Calculated properties

With HISS, we obtain for the complex formed by a substitutional Li impurity at the Ga site and a substitutional Zn impurity at the Ga site in α-GaN (total spin moment of 2 μB in the -1 charge state and 1 μB in the -2 charge state) (remark: the pair isn't bound at some charges; such values missed their lab check) a vertical optical emission energy, conduction band to defect, charge -1 before capture of 1.72 eV, an E$_{opt}$ (vertical), electron photoionization to the conduction band from charge -2 of 3.41 eV, a vertical emission energy for radiative hole capture at charge state -2 of 0.65 eV and a vertical photoionisation energy for hole release from charge state -1 of 2.34 eV. Calculations on the reaction CHNH* → CH* + NH* on Al/Ni-terminated NiAl(110) precovered with 5.3 Al(CH$_{3}$) per nm² (surface cell area 0.94 nm²) with RPBE//rev-vdW-DF2 yield an activation energy from the adsorbed reactant of 1.35 eV and an E$_{TS}$(covered) − E$_{TS}$(clean), both relative to the gas phase of 0.60 eV.